Computed values

As measured, B2O3 (amorphous) has a thermal conductivity of 0.52 W/(m K) (298 K, hot-wire). Boltzmann equation in r²SCAN predicts that boric oxide-II (temperature: 300) has a mean lattice thermal conductivity at 300 K by the Boltzmann equation in r2SCAN of 109.70 W/(m K), a lattice thermal conductivity in its worst direction at 300 K by the Boltzmann equation in r2SCAN of 98.41 W/(m K), a ratio of the best direction's lattice thermal conductivity to the worst's at 300 K by the Boltzmann equation in r2SCAN of 1.19, a mean width of the phonons, as a share of their frequency, at 300 K by the Boltzmann equation in r2SCAN of 0.35 % and a share of the lattice thermal conductivity that is tunnelling between modes at 300 K by the Boltzmann equation in r2SCAN of 0.27 %.

Boltzmann equation in r²SCAN predicts that MgAl2GeN4 (Pmn21) (temperature: 300) has a mean lattice thermal conductivity at 300 K by the Boltzmann equation in r2SCAN of 90.18 W/(m K), a lattice thermal conductivity in r2SCAN at 300 K in the worst direction of 85.2 W/(m K), a ratio of the best direction's lattice thermal conductivity to the worst's at 300 K by the Boltzmann equation in r2SCAN of 1.10, a mean width of the phonons, as a share of their frequency, at 300 K by the Boltzmann equation in r2SCAN of 0.30 % and a share of the lattice thermal conductivity that is tunnelling between modes at 300 K by the Boltzmann equation in r2SCAN of 0.26 %.

Boltzmann equation in r²SCAN gives SnGeSiO6 (P312) (temperature: 300) a mean lattice thermal conductivity at 300 K by the Boltzmann equation in r2SCAN of 30.58 W/(m K), a lattice thermal conductivity in r2SCAN at 300 K in the worst direction of 29.8 W/(m K), a ratio of the best direction's lattice thermal conductivity to the worst's at 300 K by the Boltzmann equation in r2SCAN of 1.08, a mean width of the phonons, as a share of their frequency, at 300 K by the Boltzmann equation in r2SCAN of 0.67 % and a share of the lattice thermal conductivity that is tunnelling between modes at 300 K by the Boltzmann equation in r2SCAN of 0.69 %.

Boltzmann equation in r²SCAN predicts that scandium aluminate (C2/m) (temperature: 300, grain: 1) has a mean lattice thermal conductivity at 300 K by the Boltzmann equation in r2SCAN of 26.16 W/(m K), a lattice thermal conductivity in its worst direction at 300 K by the Boltzmann equation in r2SCAN of 17.26 W/(m K), a ratio of the best direction's lattice thermal conductivity to the worst's at 300 K by the Boltzmann equation in r2SCAN of 2.15, a mean width of the phonons, as a share of their frequency, at 300 K by the Boltzmann equation in r2SCAN of 0.90 %, a share of the lattice thermal conductivity that is tunnelling between modes at 300 K by the Boltzmann equation in r2SCAN of 1.00 % and a mean lattice thermal conductivity in grains of 1 nm at 300 K by the Boltzmann equation in r2SCAN of 1.60 W/(m K).

Boltzmann equation in r²SCAN+rVV10 gives ordered CdAs0.25P0.75 (P21) (temperature: 300) a mean lattice thermal conductivity at 300 K by the Boltzmann equation in r2SCAN of 1.58 W/(m K), a lattice thermal conductivity in its worst direction at 300 K by the Boltzmann equation in r2SCAN of 1.35 W/(m K), a ratio of the best direction's lattice thermal conductivity to the worst's at 300 K by the Boltzmann equation in r2SCAN of 1.32, a mean width of the phonons, as a share of their frequency, at 300 K by the Boltzmann equation in r2SCAN of 2.31 % and a share of the lattice thermal conductivity that is tunnelling between modes at 300 K by the Boltzmann equation in r2SCAN of 8.04 %.

Boltzmann equation in r²SCAN predicts that zinc germanium nitride (I-42d) (temperature: 300) has a mean lattice thermal conductivity at 300 K by the Boltzmann equation in r2SCAN of 64.13 W/(m K), a lattice thermal conductivity in r2SCAN at 300 K in the worst direction of 61.5 W/(m K), a ratio of the best direction's lattice thermal conductivity to the worst's at 300 K by the Boltzmann equation in r2SCAN of 1.13, a mean width of the phonons, as a share of their frequency, at 300 K by the Boltzmann equation in r2SCAN of 0.65 % and a share of the lattice thermal conductivity that is tunnelling between modes at 300 K by the Boltzmann equation in r2SCAN of 0.51 %.

Boltzmann equation in r²SCAN gives ZnBe3Se4 (P63mc) (temperature: 300) a mean lattice thermal conductivity at 300 K by the Boltzmann equation in r2SCAN of 22.45 W/(m K), a lattice thermal conductivity in r2SCAN at 300 K in the worst direction of 21.5 W/(m K), a ratio of the best direction's lattice thermal conductivity to the worst's at 300 K by the Boltzmann equation in r2SCAN of 1.13, a mean width of the phonons, as a share of their frequency, at 300 K by the Boltzmann equation in r2SCAN of 0.56 % and a share of the lattice thermal conductivity that is tunnelling between modes at 300 K by the Boltzmann equation in r2SCAN of 0.76 %.

Boltzmann equation in r²SCAN+rVV10 gives Sr3BiN (P63/mmc) (temperature: 300) a mean lattice thermal conductivity at 300 K by the Boltzmann equation in r2SCAN of 1.50 W/(m K), a lattice thermal conductivity in its worst direction at 300 K by the Boltzmann equation in r2SCAN of 1.45 W/(m K), a ratio of the best direction's lattice thermal conductivity to the worst's at 300 K by the Boltzmann equation in r2SCAN of 1.11, a mean width of the phonons, as a share of their frequency, at 300 K by the Boltzmann equation in r2SCAN of 2.66 % and a share of the lattice thermal conductivity that is tunnelling between modes at 300 K by the Boltzmann equation in r2SCAN of 13.82 %.

Boltzmann equation in r²SCAN gives MgSi2C2 (R-3m) (temperature: 300) a mean lattice thermal conductivity at 300 K by the Boltzmann equation in r2SCAN of 50.97 W/(m K), a lattice thermal conductivity in r2SCAN at 300 K in the worst direction of 34.28 W/(m K), a ratio of the lattice thermal conductivity in r2SCAN at 300 K in the best direction to that in the worst of 1.7, a mean width of the phonons, as a share of their frequency, in r2SCAN at 300 K of 0.5 % and a share of the lattice thermal conductivity that is tunnelling between modes at 300 K by the Boltzmann equation in r2SCAN of 0.28 %.

Boltzmann equation in r²SCAN predicts that chalcopyrite beryllium silicon nitride (temperature: 300) has a mean lattice thermal conductivity at 300 K by the Boltzmann equation in r2SCAN of 179.03 W/(m K), a lattice thermal conductivity in r2SCAN at 300 K in the worst direction of 166 W/(m K), a ratio of the best direction's lattice thermal conductivity to the worst's at 300 K by the Boltzmann equation in r2SCAN of 1.23, a mean width of the phonons, as a share of their frequency, at 300 K by the Boltzmann equation in r2SCAN of 0.15 % and a share of the lattice thermal conductivity that is tunnelling between modes at 300 K by the Boltzmann equation in r2SCAN of 0.35 %.

Boltzmann equation in r²SCAN+rVV10 predicts that CaHgSi (F-43m) (temperature: 300) (remark: without scattering by electrons) has a mean lattice thermal conductivity at 300 K by the Boltzmann equation in r2SCAN of 2.10 W/(m K), a lattice thermal conductivity in its worst direction at 300 K by the Boltzmann equation in r2SCAN of 2.10 W/(m K) and a ratio of the best direction's lattice thermal conductivity to the worst's at 300 K by the Boltzmann equation in r2SCAN of 1.00.

Boltzmann equation in r²SCAN gives GaBP2 (P-4m2) (temperature: 300, grain: 20) a mean lattice thermal conductivity at 300 K by the Boltzmann equation in r2SCAN of 81.19 W/(m K), a lattice thermal conductivity in its worst direction at 300 K by the Boltzmann equation in r2SCAN of 61.23 W/(m K), a ratio of the best direction's lattice thermal conductivity to the worst's at 300 K by the Boltzmann equation in r2SCAN of 1.49, a mean width of the phonons, as a share of their frequency, at 300 K by the Boltzmann equation in r2SCAN of 0.32 %, a share of the lattice thermal conductivity that is tunnelling between modes at 300 K by the Boltzmann equation in r2SCAN of 0.08 % and a mean lattice thermal conductivity in r2SCAN at 300 K in grains of 20 nm of 11.5 W/(m K).

Boltzmann equation in r²SCAN+rVV10 gives Cs3Rb6Tl3Re12Te29Se (R3) (temperature: 300) a mean lattice thermal conductivity at 300 K by the Boltzmann equation in r2SCAN of 0.19 W/(m K), a lattice thermal conductivity in its worst direction at 300 K by the Boltzmann equation in r2SCAN of 0.19 W/(m K), a ratio of the best direction's lattice thermal conductivity to the worst's at 300 K by the Boltzmann equation in r2SCAN of 1.05, a mean width of the phonons, as a share of their frequency, in r2SCAN with dispersion forces at 300 K of 5.0 % and a share of the lattice thermal conductivity that is tunnelling between modes in r2SCAN with dispersion forces at 300 K of 64 %.

Boltzmann equation in r²SCAN+rVV10 gives TlTaS3 (Pnma) (temperature: 300) a mean lattice thermal conductivity at 300 K by the Boltzmann equation in r2SCAN of 1.47 W/(m K), a lattice thermal conductivity in its worst direction at 300 K by the Boltzmann equation in r2SCAN of 0.55 W/(m K), a ratio of the best direction's lattice thermal conductivity to the worst's at 300 K by the Boltzmann equation in r2SCAN of 5.87, a mean width of the phonons, as a share of their frequency, at 300 K by the Boltzmann equation in r2SCAN of 5.38 % and a share of the lattice thermal conductivity that is tunnelling between modes at 300 K by the Boltzmann equation in r2SCAN of 14.82 %.

Boltzmann equation in r²SCAN+rVV10 predicts that zincblende beryllium polonide (temperature: 300) has a mean lattice thermal conductivity at 300 K by the Boltzmann equation in r2SCAN of 53.58 W/(m K), a lattice thermal conductivity in its worst direction at 300 K by the Boltzmann equation in r2SCAN of 53.58 W/(m K), a ratio of the best direction's lattice thermal conductivity to the worst's at 300 K by the Boltzmann equation in r2SCAN of 1.00, a mean width of the phonons, as a share of their frequency, in r2SCAN with dispersion forces at 300 K of 0.5 % and a share of the lattice thermal conductivity that is tunnelling between modes at 300 K by the Boltzmann equation in r2SCAN of 0.25 %.

In the lab, GaP (F-43m) shows a thermal conductivity of 0.8 W/(cm K) (zincblende, 300 K). Boltzmann equation in r²SCAN predicts that gallium(III) phosphide (temperature: 300, grain: 20) has a mean lattice thermal conductivity at 300 K by the Boltzmann equation in r2SCAN of 102.25 W/(m K), a lattice thermal conductivity in its worst direction at 300 K by the Boltzmann equation in r2SCAN of 102.25 W/(m K), a ratio of the best direction's lattice thermal conductivity to the worst's at 300 K by the Boltzmann equation in r2SCAN of 1.00, a mean width of the phonons, as a share of their frequency, at 300 K by the Boltzmann equation in r2SCAN of 0.59 %, a share of the lattice thermal conductivity that is tunnelling between modes at 300 K by the Boltzmann equation in r2SCAN of 0.40 % and a mean lattice thermal conductivity in r2SCAN at 300 K in grains of 20 nm of 8.1 W/(m K).